Simulation summary

[TASK on r²SCAN geometries] In2O3:Lu (Ia-3, 6.25% of In sites, [Lu] = 1.9×10²¹ cm⁻³), periodic array of neutral dopants, site beside 6 O, at the undoped r2SCAN lattice, site symmetry 2, no spin-orbit coupling (remark: not checked against measurements; another form is close in energy, and other methods may prefer it): VBM energy of the doped crystal relative to the pristine VBM, after alignment at the host cores = -0.024 eV, fraction of spectral weight preserved at the valence band edge = 94 %, projection of the VBM state onto Lu = 0.2 %, host-core-aligned shift of the conduction band minimum (CBM) with doping = 0.179 eV, remaining spectral weight at the bottom of the conduction band = 97 %, Lu contribution to the conduction band minimum = 1.7 %
[LAK on r²SCAN geometries] Ge-doped InP (F-43m, 6.1×10²⁰ cm⁻³, 3.12% of In sites substituted), periodic array of neutral dopants, at the undoped r2SCAN+rVV10 lattice, no spin-orbit coupling (remark: not checked against measurements; its carriers are neither clearly free nor bound): VBM energy of the doped crystal relative to the pristine VBM, after alignment at the host cores = -0.029 eV, fraction of spectral weight preserved at the valence band edge = 99 %, projection of the VBM state onto Ge = 0.3 %, VBM exchange splitting ΔEex (minority − majority) = 0.013 eV
[LAK on r²SCAN geometries] Ge-doped InP (F-43m, 7.3×10²⁰ cm⁻³, 3.7% of In sites substituted), periodic array of neutral dopants, at the undoped r2SCAN+rVV10 lattice, no spin-orbit coupling (remark: not checked against measurements; its carriers are neither clearly free nor bound): VBM energy of the doped crystal relative to the pristine VBM, after alignment at the host cores = -0.033 eV, fraction of spectral weight preserved at the valence band edge = 98 %, projection of the VBM state onto Ge = 0.3 %
[TASK on r²SCAN geometries] Sn-doped InAs (F-43m, 2.8×10²⁰ cm⁻³, 1.56% of In sites substituted), periodic array of neutral dopants, at the undoped r2SCAN+rVV10 lattice, no spin-orbit coupling (remark: not checked against measurements): VBM energy of the doped crystal relative to the pristine VBM, after alignment at the host cores = -0.021 eV, fraction of spectral weight preserved at the valence band edge = 99 %, projection of the VBM state onto Sn = 0.2 %, host-core-aligned shift of the conduction band minimum (CBM) with doping = -0.070 eV, remaining spectral weight at the bottom of the conduction band = 97 %, Sn contribution to the conduction band minimum = 2.1 %
[DFT-r2SCAN] 4H-SiC (P63mc) with N on 2.08% of the Si sites (1.0×10²¹ cm⁻³), periodic array of neutral dopants, site beside 4 C (hexagonal), at the undoped r2SCAN lattice, site symmetry 3m, no spin-orbit coupling (remark: not checked against measurements; another form is close in energy, and other methods may prefer it): VBM energy of the doped crystal relative to the pristine VBM, after alignment at the host cores = -0.013 eV, fraction of spectral weight preserved at the valence band edge = 97 %, projection of the VBM state onto N = 0.3 %, VBM exchange splitting ΔEex (minority − majority) = 0.012 eV, host-core-aligned shift of the conduction band minimum (CBM) with doping = 0.051 eV, remaining spectral weight at the bottom of the conduction band = 95 %
[TASK on r²SCAN geometries] SiGe (F-43m) with Bi on 1.56% of the Ge sites (3.7×10²⁰ cm⁻³), ordered alloy, periodic array of neutral dopants, at the undoped r2SCAN lattice, no spin-orbit coupling (remark: not checked against measurements): VBM energy of the doped crystal relative to the pristine VBM, after alignment at the host cores = -0.015 eV, fraction of spectral weight preserved at the valence band edge = 100 %, projection of the VBM state onto Bi = 1.2 %, host-core-aligned shift of the conduction band minimum (CBM) with doping = -0.065 eV, remaining spectral weight at the bottom of the conduction band = 91 %, Bi contribution to the conduction band minimum = 4.4 %
[LAK on r²SCAN geometries] ZnO (P63mc) with Si on 2.08% of the Zn sites (8.8×10²⁰ cm⁻³), periodic array of neutral dopants, at the undoped r2SCAN lattice, no spin-orbit coupling (remark: not checked against measurements): VBM energy of the doped crystal relative to the pristine VBM, after alignment at the host cores = -0.022 eV, fraction of spectral weight preserved at the valence band edge = 85 %, projection of the VBM state onto Si = 0.0 %, host-core-aligned shift of the conduction band minimum (CBM) with doping = -0.079 eV, remaining spectral weight at the bottom of the conduction band = 98 %, Si contribution to the conduction band minimum = 0.7 %
[HSE06 on r²SCAN geometries] bulk SiGe (F-43m) in which Ga substitutes for 6.25% of the Si (N_Ga = 1.5×10²¹ cm⁻³), ordered alloy, periodic array of neutral dopants, at the undoped r2SCAN lattice, no spin-orbit coupling (remark: not checked against measurements): VBM energy of the doped crystal relative to the pristine VBM, after alignment at the host cores = 0.198 eV, fraction of spectral weight preserved at the valence band edge = 95 %, projection of the VBM state onto Ga = 5.6 %, host-core-aligned shift of the conduction band minimum (CBM) with doping = 0.089 eV, remaining spectral weight at the bottom of the conduction band = 99 %, Ga contribution to the conduction band minimum = 2.6 %
[HSE06 on r²SCAN geometries] Ge-doped InAs (F-43m, 5.6×10²⁰ cm⁻³, 3.12% of In sites substituted), periodic array of neutral dopants, at the undoped r2SCAN+rVV10 lattice, no spin-orbit coupling (remark: not checked against measurements): VBM energy of the doped crystal relative to the pristine VBM, after alignment at the host cores = -0.039 eV, fraction of spectral weight preserved at the valence band edge = 99 %, projection of the VBM state onto Ge = 0.4 %, host-core-aligned shift of the conduction band minimum (CBM) with doping = -0.198 eV, remaining spectral weight at the bottom of the conduction band = 90 %, Ge contribution to the conduction band minimum = 4.4 %
[TASK on r²SCAN geometries] P63mc phase of GaN incorporating 1.2×10²¹ Ge atoms per cm³ in place of 2.78% of its Ga atoms, periodic array of neutral dopants, at the undoped r2SCAN lattice, no spin-orbit coupling (remark: not checked against measurements): VBM energy of the doped crystal relative to the pristine VBM, after alignment at the host cores = -0.047 eV, fraction of spectral weight preserved at the valence band edge = 96 %, projection of the VBM state onto Ge = 0.2 %, host-core-aligned shift of the conduction band minimum (CBM) with doping = -0.140 eV, remaining spectral weight at the bottom of the conduction band = 98 %, Ge contribution to the conduction band minimum = 2.5 %
[HSE06 on r²SCAN geometries] Ge-doped InP (F-43m, 6.1×10²⁰ cm⁻³, 3.12% of P sites substituted), periodic array of neutral dopants, at the undoped r2SCAN+rVV10 lattice, no spin-orbit coupling (remark: not checked against measurements): VBM energy of the doped crystal relative to the pristine VBM, after alignment at the host cores = 0.201 eV, fraction of spectral weight preserved at the valence band edge = 84 %, projection of the VBM state onto Ge = 10 %, host-core-aligned shift of the conduction band minimum (CBM) with doping = 0.066 eV, remaining spectral weight at the bottom of the conduction band = 98 %, Ge contribution to the conduction band minimum = 1.2 %
[DFT-r2SCAN] crystalline InGaZnO4 (R3m) containing 7.7×10²⁰ cm⁻³ of substitutional Sb on 6.25% of the Zn positions, crystal with Ga and Zn in separate layers, periodic array of neutral dopants, at the undoped r2SCAN lattice, site symmetry m, no spin-orbit coupling (remark: not checked against measurements): VBM energy of the doped crystal relative to the pristine VBM, after alignment at the host cores = -0.067 eV, fraction of spectral weight preserved at the valence band edge = 86 %, projection of the VBM state onto Sb = 0.1 %, host-core-aligned shift of the conduction band minimum (CBM) with doping = 0.394 eV, remaining spectral weight at the bottom of the conduction band = 58 %, Sb contribution to the conduction band minimum = 13 %
[LAK on r²SCAN geometries] bulk SiGe (F-43m) in which P substitutes for 6.25% of the Si (N_P = 1.5×10²¹ cm⁻³), ordered alloy, periodic array of neutral dopants, at the undoped r2SCAN lattice, no spin-orbit coupling (remark: not checked against measurements): VBM energy of the doped crystal relative to the pristine VBM, after alignment at the host cores = -0.110 eV, fraction of spectral weight preserved at the valence band edge = 97 %, projection of the VBM state onto P = 2.7 %, host-core-aligned shift of the conduction band minimum (CBM) with doping = -0.102 eV, remaining spectral weight at the bottom of the conduction band = 95 %, P contribution to the conduction band minimum = 7.4 %
[DFT-r2SCAN] bulk SiGe (F-43m) in which In substitutes for 6.25% of the Si (N_In = 1.5×10²¹ cm⁻³), ordered alloy, periodic array of neutral dopants, at the undoped r2SCAN lattice, no spin-orbit coupling (remark: not checked against measurements): VBM energy of the doped crystal relative to the pristine VBM, after alignment at the host cores = 0.264 eV, fraction of spectral weight preserved at the valence band edge = 86 %, projection of the VBM state onto In = 7.7 %, host-core-aligned shift of the conduction band minimum (CBM) with doping = 0.103 eV, remaining spectral weight at the bottom of the conduction band = 96 %, In contribution to the conduction band minimum = 2.9 %
[TASK on r²SCAN geometries] 1.85 at.% N-substituted Si (Fd-3m, impurity density 9.2×10²⁰ cm⁻³), periodic array of neutral dopants, at the undoped r2SCAN lattice, site symmetry 3m, no spin-orbit coupling (remark: not checked against measurements; another form is close in energy, and other methods may prefer it): VBM energy of the doped crystal relative to the pristine VBM, after alignment at the host cores = -0.037 eV, fraction of spectral weight preserved at the valence band edge = 88 %, projection of the VBM state onto N = 2.1 %, VBM exchange splitting ΔEex (minority − majority) = -0.003 eV, host-core-aligned shift of the conduction band minimum (CBM) with doping = 0.004 eV, remaining spectral weight at the bottom of the conduction band = 70 %
[TASK on r²SCAN geometries] heavily tellurium-doped 4H-SiC (P6_3mc) with 0.781% silicon-site substitution (3.8×10²⁰ cm⁻³), periodic array of neutral dopants, site beside 4 C (hexagonal), at the undoped r2SCAN lattice, site symmetry 3m, no spin-orbit coupling (remark: not checked against measurements; another form is close in energy, and other methods may prefer it): VBM energy of the doped crystal relative to the pristine VBM, after alignment at the host cores = -0.014 eV, fraction of spectral weight preserved at the valence band edge = 99 %, projection of the VBM state onto Te = 0.2 %, host-core-aligned shift of the conduction band minimum (CBM) with doping = 0.001 eV, remaining spectral weight at the bottom of the conduction band = 92 %, Te contribution to the conduction band minimum = 1.8 %
[TASK on r²SCAN geometries] substitutional Si_(1−x)Ge_x (Fd-3m, x = 3.12%, [Ge] = 1.5×10²¹ cm⁻³), periodic array of neutral dopants, at the undoped r2SCAN lattice, no spin-orbit coupling (remark: not checked against measurements): VBM energy of the doped crystal relative to the pristine VBM, after alignment at the host cores = 0.017 eV, fraction of spectral weight preserved at the valence band edge = 99 %, projection of the VBM state onto Ge = 5.0 %, host-core-aligned shift of the conduction band minimum (CBM) with doping = 0.008 eV, remaining spectral weight at the bottom of the conduction band = 99 %, Ge contribution to the conduction band minimum = 4.2 %
[DFT-r2SCAN] Tl-doped SiGe (F-43m, 7.3×10²⁰ cm⁻³, 3.12% of Si sites substituted), ordered alloy, periodic array of neutral dopants, at the undoped r2SCAN lattice, no spin-orbit coupling (remark: not checked against measurements): VBM energy of the doped crystal relative to the pristine VBM, after alignment at the host cores = 0.205 eV, fraction of spectral weight preserved at the valence band edge = 84 %, projection of the VBM state onto Tl = 6.5 %, host-core-aligned shift of the conduction band minimum (CBM) with doping = 0.051 eV, remaining spectral weight at the bottom of the conduction band = 97 %, Tl contribution to the conduction band minimum = 1.1 %
[DFT-r2SCAN] Nb-doped β-Ga2O3 (C2/m, 8.33% of Ga sites substituted, 3.2×10²¹ cm⁻³), periodic array of neutral dopants, site beside 6 O, at the undoped r2SCAN lattice, site symmetry m, no spin-orbit coupling (remark: not checked against measurements; dopant states pin the Fermi level, so the carrier count is an estimate): VBM energy of the doped crystal relative to the pristine VBM, after alignment at the host cores = -0.101 eV, fraction of spectral weight preserved at the valence band edge = 95 %, projection of the VBM state onto Nb = 0.2 %, VBM exchange splitting ΔEex (minority − majority) = 0.014 eV, host-core-aligned shift of the conduction band minimum (CBM) with doping = 0.148 eV, remaining spectral weight at the bottom of the conduction band = 54 %
[TASK on r²SCAN geometries] P63mc phase of ZnO incorporating 1.2×10²¹ Y atoms per cm³ in place of 2.78% of its Zn atoms, periodic array of neutral dopants, at the undoped r2SCAN lattice, no spin-orbit coupling (remark: not checked against measurements): VBM energy of the doped crystal relative to the pristine VBM, after alignment at the host cores = -0.013 eV, fraction of spectral weight preserved at the valence band edge = 90 %, projection of the VBM state onto Y = 0.1 %, host-core-aligned shift of the conduction band minimum (CBM) with doping = -0.017 eV, remaining spectral weight at the bottom of the conduction band = 96 %, Y contribution to the conduction band minimum = 1.5 %
[LAK on r²SCAN geometries] ZnO (P63mc) with In on 6.25% of the Zn sites (2.6×10²¹ cm⁻³), periodic array of neutral dopants, at the undoped r2SCAN lattice, no spin-orbit coupling (remark: not checked against measurements): VBM energy of the doped crystal relative to the pristine VBM, after alignment at the host cores = -0.017 eV, fraction of spectral weight preserved at the valence band edge = 85 %, projection of the VBM state onto In = 0.1 %, host-core-aligned shift of the conduction band minimum (CBM) with doping = -0.304 eV, remaining spectral weight at the bottom of the conduction band = 96 %, In contribution to the conduction band minimum = 12 %
[HSE06 on r²SCAN geometries] Si3Ge (P-4m2) with B on 2.08% of the Si sites (7.5×10²⁰ cm⁻³), ordered alloy, periodic array of neutral dopants, site beside 4 Si, at the undoped r2SCAN lattice, site symmetry -42m, no spin-orbit coupling (remark: not checked against measurements; another form is close in energy, and other methods may prefer it): VBM energy of the doped crystal relative to the pristine VBM, after alignment at the host cores = 0.123 eV, fraction of spectral weight preserved at the valence band edge = 99 %, projection of the VBM state onto B = 1.9 %, host-core-aligned shift of the conduction band minimum (CBM) with doping = 0.031 eV, remaining spectral weight at the bottom of the conduction band = 99 %, B contribution to the conduction band minimum = 0.0 %
[LAK on r²SCAN geometries] 1.56 at.% Te-substituted Ge (Fd-3m, impurity density 6.8×10²⁰ cm⁻³), periodic array of neutral dopants, at the undoped r2SCAN lattice, no spin-orbit coupling, conduction band edge taken at L (remark: not checked against measurements): VBM energy of the doped crystal relative to the pristine VBM, after alignment at the host cores = -0.095 eV, fraction of spectral weight preserved at the valence band edge = 98 %, projection of the VBM state onto Te = 2.4 %, VBM exchange splitting ΔEex (minority − majority) = 0.000 eV, host-core-aligned shift of the conduction band minimum (CBM) with doping = -0.123 eV, remaining spectral weight at the bottom of the conduction band = 92 %
[LAK on r²SCAN geometries] Bi-doped SnO2 (P42/mnm, 6.25% of Sn sites substituted, 1.7×10²¹ cm⁻³), periodic array of neutral dopants, at the undoped r2SCAN lattice, no spin-orbit coupling (remark: not checked against measurements; its carriers are neither clearly free nor bound): VBM energy of the doped crystal relative to the pristine VBM, after alignment at the host cores = -0.027 eV, fraction of spectral weight preserved at the valence band edge = 99 %, projection of the VBM state onto Bi = 0.0 %, VBM exchange splitting ΔEex (minority − majority) = 0.033 eV
[TASK on r²SCAN+rVV10 geometries] Nb-doped 2H-WS2 (P63/mmc, 12.5% of W sites substituted, 2.3×10²¹ cm⁻³), bulk layered crystal, periodic array of neutral dopants, at the undoped r2SCAN+rVV10 lattice, no spin-orbit coupling (remark: not checked against measurements): VBM energy of the doped crystal relative to the pristine VBM, after alignment at the host cores = 0.246 eV, fraction of spectral weight preserved at the valence band edge = 93 %, projection of the VBM state onto Nb = 12 %, host-core-aligned shift of the conduction band minimum (CBM) with doping = 0.095 eV, remaining spectral weight at the bottom of the conduction band = 91 %, Nb contribution to the conduction band minimum = 2.0 %
[LAK on r²SCAN geometries] C-doped InAs (F-43m, 5.6×10²⁰ cm⁻³, 3.12% of As sites substituted), periodic array of neutral dopants, at the undoped r2SCAN+rVV10 lattice, no spin-orbit coupling (remark: not checked against measurements): VBM energy of the doped crystal relative to the pristine VBM, after alignment at the host cores = 0.036 eV, fraction of spectral weight preserved at the valence band edge = 98 %, projection of the VBM state onto C = 2.1 %, host-core-aligned shift of the conduction band minimum (CBM) with doping = -0.071 eV, remaining spectral weight at the bottom of the conduction band = 96 %, C contribution to the conduction band minimum = 2.2 %
[TASK on r²SCAN geometries] Hf-doped ZnO (P63mc, 1.39% of Zn sites substituted, 5.9×10²⁰ cm⁻³), periodic array of neutral dopants, at the undoped r2SCAN lattice, no spin-orbit coupling (remark: not checked against measurements): VBM energy of the doped crystal relative to the pristine VBM, after alignment at the host cores = -0.006 eV, fraction of spectral weight preserved at the valence band edge = 92 %, projection of the VBM state onto Hf = 0.0 %, host-core-aligned shift of the conduction band minimum (CBM) with doping = -0.076 eV, remaining spectral weight at the bottom of the conduction band = 99 %, Hf contribution to the conduction band minimum = 0.8 %
[HSE06 on r²SCAN geometries] Si3Ge (space group P-4m2) in which Al replaces 2.08% of the Si atoms (7.5×10²⁰ cm⁻³), ordered alloy, periodic array of neutral dopants, site beside 2 Si and 2 Ge, at the undoped r2SCAN lattice, site symmetry mm2, no spin-orbit coupling (remark: not checked against measurements; another form is close in energy, and other methods may prefer it): VBM energy of the doped crystal relative to the pristine VBM, after alignment at the host cores = 0.144 eV, fraction of spectral weight preserved at the valence band edge = 96 %, projection of the VBM state onto Al = 2.1 %, host-core-aligned shift of the conduction band minimum (CBM) with doping = 0.053 eV, remaining spectral weight at the bottom of the conduction band = 99 %, Al contribution to the conduction band minimum = 0.9 %
[TASK on r²SCAN geometries] ZnO (P63mc) with Mo on 2.78% of the Zn sites (1.2×10²¹ cm⁻³), periodic array of neutral dopants, at the undoped r2SCAN lattice, site symmetry 3m, no spin-orbit coupling (remark: not checked against measurements; dopant states pin the Fermi level, so the carrier count is an estimate): VBM energy of the doped crystal relative to the pristine VBM, after alignment at the host cores = -0.011 eV, fraction of spectral weight preserved at the valence band edge = 81 %, projection of the VBM state onto Mo = 0.2 %, VBM exchange splitting ΔEex (minority − majority) = 0.005 eV, host-core-aligned shift of the conduction band minimum (CBM) with doping = -0.101 eV, remaining spectral weight at the bottom of the conduction band = 97 %
[TASK on r²SCAN geometries] F-43m 3C-SiC with 0.926% Al occupancy of the C site (4.5×10²⁰ cm⁻³), periodic array of neutral dopants, at the undoped r2SCAN lattice, no spin-orbit coupling (remark: not checked against measurements): VBM energy of the doped crystal relative to the pristine VBM, after alignment at the host cores = -0.070 eV, fraction of spectral weight preserved at the valence band edge = 87 %, projection of the VBM state onto Al = 0.4 %, VBM exchange splitting ΔEex (minority − majority) = 0.009 eV, host-core-aligned shift of the conduction band minimum (CBM) with doping = 0.007 eV, remaining spectral weight at the bottom of the conduction band = 98 %
[LAK on r²SCAN geometries] Si3Ge (space group P-4m2) in which In replaces 6.25% of the Ge atoms (7.5×10²⁰ cm⁻³), ordered alloy, periodic array of neutral dopants, at the undoped r2SCAN lattice, no spin-orbit coupling (remark: not checked against measurements): VBM energy of the doped crystal relative to the pristine VBM, after alignment at the host cores = 0.172 eV, fraction of spectral weight preserved at the valence band edge = 89 %, projection of the VBM state onto In = 6.6 %, host-core-aligned shift of the conduction band minimum (CBM) with doping = 0.061 eV, remaining spectral weight at the bottom of the conduction band = 97 %, In contribution to the conduction band minimum = 2.5 %
[TASK on r²SCAN geometries] 1.85 at.% Si-substituted Ge (Fd-3m, impurity density 8.1×10²⁰ cm⁻³), periodic array of neutral dopants, at the undoped r2SCAN lattice, no spin-orbit coupling, conduction band edge taken at L (remark: not checked against measurements): VBM energy of the doped crystal relative to the pristine VBM, after alignment at the host cores = -0.012 eV, fraction of spectral weight preserved at the valence band edge = 100 %, projection of the VBM state onto Si = 1.1 %, host-core-aligned shift of the conduction band minimum (CBM) with doping = 0.005 eV, remaining spectral weight at the bottom of the conduction band = 100 %, Si contribution to the conduction band minimum = 1.4 %